Calculated properties

According to PBEsol on HSE06 geometries, Fe on Mg's site in MgO (Fm-3m) (charge +1, spin 5/2, about Oh symmetry) has an integrated spin density summed over all Fe sites of 4.02 electrons, an integrated spin density summed over all Mg sites of 0.05 electrons and an integrated spin density summed over all O sites of 0.93 electrons.